First-principles data

OFR2 predicts that Co₃Ge (#221) has a net magnetization of 0.78 Bohr magnetons per atom. PET-OMat-S+D3(BJ) (machine-learned potential) gives Br₃Te (#8) (at 1.5 GPa) an atomic volume of 30.5 Å^3/atom. B3PW91 gives CsSe₄TlY₂ (#187) a calculated electronic band gap of 2.80 eV. HSE06 hybrid DFT gives CN₃Nb₄ (#35) a DOS near EF (about ±0.2 eV) of 0.351 states/eV per atom.